r²SCAN+U shifted to the HSE06 gap run on V2O3F (Amm2) finished: theoretical onset above band gap = 0.18 eV, onset of direct absorption at 10 per μm = 2.15 eV, direct absorption at 589 nm = 2.2 per μm, efficiency of an ideal solar cell 0.5 μm thick by direct absorption = 18.5 %
r²SCAN shifted to the HSE06 gap run on TaCrLa2N5 (No. 4) finished: theoretical onset above band gap = 0.25 eV, onset of direct absorption at 10 per μm = 1.84 eV, direct absorption at 589 nm = 13 per μm, efficiency of an ideal solar cell 0.5 μm thick by direct absorption = 27.7 %